compound & space group & system & method & result \\
\hline
Pd$_{6}$AuIn$_{8}$ & #148 & neutral Pd-site vacancy, 30 atoms per supercell & r2SCAN+SOC & DOS near E$_{F}$ (about ±0.4 eV) 0.364 states/eV per atom \\
Ba$_{4}$Au$_{3}$ & #2 & - & HSE06 & calculated bandgap 0.00 eV \\
SnPt$_{3}$SSe$_{7}$ & #156 & - & rVV10 & DOS near E$_{F}$ (about ±0.4 eV) 0.234 states/eV per atom \\
MgPb3S2Se2 & R3m & (11-20) surface, 6.2 Å film & HSE06 & calculated bandgap 1.17 eV \\
Sr$_{2}$OTe & #63 & (100) face, 10.6-Å-thick slab & SevenNet-0+D3(BJ) (machine-learned potential) & surface energy γ 0.71 J m-2 \\
MnFeCo$_{2}$Ni$_{4}$ & #123 & Ag substitutional on Co (next to 4 Mn and 8 Ni), site fraction 1/8 & GGA-PBEsol & DOS near E$_{F}$ (about ±0.4 eV) 1.039 states/eV per atom; electron spin polarization in an energy window around E$_{F}$ -11.20 %; net spin magnetic moment per cell 42.47 μB; largest on-site spin moment 2.993 μB \\
BaYb$_{2}$NiO$_{5}$ & - & slab cut parallel to the (100) plane, thickness ≈ 7 Å, Pt substituted for the outermost Ni & GGA-PBEsol & calculated bandgap 0.00 eV \\
NaTaOCl$_{4}$ & - & neutral Ta-site vacancy in a sheet, 28 atoms per supercell & GGA-PBEsol & WF 7.42 eV \\